Simulation summary

Q: What does HSE give for AlLaSr2Ge2O9 in P3m1?
A: The calculated least direct gap is 4.10 eV.